Simulation summary

compound & theory & Li-C bond length (central atom to ligand) [angstrom] & q(Li) of the central atom, IAO [e] & net Bader charge on the Li center [e] \\
\hline
gaseous LiMe & PBE0-D3(BJ) & 1.960 & 0.77 & 0.89 \\